Simulation summary

r²SCAN+rVV10 run on GaMe3 adsorbed on Mo(110), with half a layer of O in threefold hollows (2×1), molecularly adsorbed at 0.89 per nm² (remark: at best metastable, as a reacted form is lower in r2SCAN+rVV10) finished: shortest C_ads–Mo_surf bond distance = 2.43 Å, shortest H_ads–Mo_surf bond distance = 2.07 Å, shortest Ga_ads–O_surf bond distance = 2.04 Å, largest change in Ga–C bond distance upon adsorption = 0.178 Å, largest change in C–H bond distance upon adsorption = 0.040 Å